Simulation summary

Within transition-state theory on optB88-vdW//r2SCAN+rVV10, H2O adsorbed on a full inhibitor layer of octylphosphonic acid (bound by OctPO3H2 + OH* → PC8H17O3* + H* + H2O; 5.0 per nm²) on amorphous HfO₂ with 6.7 OH/nm² (lateral cell area 1.19 nm², under 10 Pa of gas) (remark: r2SCAN+rVV10 missed its lab check on layers' densities and losses; one patch of a glass that a learned potential made) is found to have a log10 θ_mol,eq (fractional, non-reactive) at 250 °C of -10.1.